formula & symmetry & system & method & remark & result \\
\hline
orthorhombic N3 Ti4 & Cmmm & -2.25% uniaxial strain along [010] & MACE-MPA-0 (machine-learned potential) & without LO-TO splitting & ω_max(Γ) 608 cm⁻¹ \\
trigonal N3 Nb1 Ti1 Zr1 & P3m1 & - & HSE06 hybrid DFT & - & average DOS within approximately ±0.2 eV of the Fermi level 0.317 states/eV per atom; GH 169.6 GPa; VRH-averaged elastic modulus E 428.8 GPa; elastic constant C11 508.0 GPa; elastic constant C12 165.4 GPa; elastic constant C13 226.0 GPa \\
CdHgZn2Te4 & P-42m & - & PBE0 & - & GH 19.17 GPa; VRH-averaged elastic modulus E 50.27 GPa; elastic constant C11 60.16 GPa; elastic constant C12 35.83 GPa; elastic constant C13 36.41 GPa; elastic constant C33 61.39 GPa \\
orthorhombic Ge1 O4 Sr3 & Amm2 & - & HSE06 hybrid DFT & - & ρ 5.074 g/cm3; avg. NN distance rNN 2.258 Å; unit-cell edge length a 5.003 Å; b 7.339 Å; length of lattice vector c 7.121 Å; average nearest-neighbor distance at the 6-coordinate Ge site 2.540 Å \\
trigonal Cs1 I3 Rb2 & P-3m1 & - & HSE06 hybrid DFT & - & ρ 3.493 g/cm3; avg. NN distance rNN 3.764 Å; unit-cell edge length a 5.352 Å; length of lattice vector c 13.12 Å; average nearest-neighbor distance at the 6-coordinate I site 3.786 Å \\
MgLaAuZn & Imm2 & - & HSE06 hybrid DFT & - & theoretical energy gap 0.00 eV \\
trigonal S1 Se5 Zr3 & P3m1 & at 4 GPa & GFN1-xTB (tight binding) & doubtful: it relaxed to a cell whose proportions differ from the given one's by over 8% & volume per atom 22.2 Å^3/atom \\
tetragonal B2 La2 Ni1 Pt1 Rh4 & I4/mmm & - & DFT (PBEsol) & - & volume per atom 15.0 Å^3/atom \\
rhombohedral ordered Si1.5Ge1.5N4 & R-3m & on the lattice of Zr3Si3N8 & HSE06 hybrid DFT & without LO-TO splitting & ω_max(Γ) 737 cm⁻¹ \\
monoclinic Lu2 N2 O3 Sc2 & Cm & - & r2SCAN meta-GGA & - & ρ 7.075 g/cm3; avg. NN distance rNN 2.118 Å; unit-cell edge length a 10.64 Å; b 3.235 Å; length of lattice vector c 8.295 Å; angle β between the conventional lattice vectors a and c 122.0 ° \\
orthorhombic Si6 Ta2 W1 & C222 & - & DFT (PBEsol) & - & ΔEf -0.51 eV/atom \\
orthorhombic Au3 Pd2 & Immm & - & SevenNet-0 (machine-learned potential) & - & lowest zone-centre optic mode frequency (negative when imaginary) 48.34 cm⁻¹ \\
rhombohedral Be1 Hg1 Mg2 S4 & R3m & - & DFT-LDA & - & volume per atom 20.4 Å^3/atom \\
tetragonal Ge1 N4 Sc2 Zn1 & I-4 & - & DFT (PBEsol) & - & static dielectric constant 12.3 \\
LaPdIn2 & Cmcm & - & DFT-LDA & - & theoretical energy gap 0.00 eV \\
Mg2Rh3In & Cmmm & - & r2SCAN meta-GGA & - & average DOS within approximately ±0.2 eV of the Fermi level 0.371 states/eV per atom \\
TiFe2Co2Au & Imm2 & +1% biaxial strain in the (001) plane & CHGNet 0.3.0 (machine-learned potential) & - & E_strained − E_unstrained 0.854 meV per atom; average of the two in-plane principal stresses (tension taken as positive) 0.953 GPa \\
Zn3Al & Cmmm & - & HSE06 hybrid DFT & doubtful: it relaxed to a cell whose proportions differ from the given one's by over 8% & theoretical energy gap 0.00 eV \\
hexagonal C1 N3 Ru1 W3 & P-6m2 & - & PET-OMAD-S (machine-learned potential) & - & volume per atom 10.1 Å^3/atom \\
rhombohedral B5 P3 Sb2 & R3m & +3% biaxial strain in the (0001) plane & r2SCAN meta-GGA & - & lowest zone-centre optic mode frequency (negative when imaginary) 83.99 cm⁻¹ \\
monoclinic In3 Sc2 Se6 Y1 & C2/m & - & r2SCAN+rVV10 & - & harmonic mean of the directional hole effective masses 0.206 mₑ \\
tetragonal Rh1 Ta2 V1 & P4/mmm & - & r2SCAN meta-GGA & - & volume per atom 15.6 Å^3/atom \\
trigonal C3 Mo1 Nb1 Ta1 & P-3m1 & - & DFT-LDA & - & ΔEf -0.43 eV/atom \\
tetragonal Fe3 Si4 & I4/mmm & - & DFT (PBEsol) & - & elastic constant C13 134.5 GPa; elastic constant C33 408.8 GPa; elastic constant C44 49.96 GPa; highest spin magnetic moment among all atomic sites 0.764 Bohr magnetons; Poisson's ratio from the Hill-averaged bulk and shear moduli 0.341; polycrystalline P-wave velocity 7.290 km s⁻¹ \\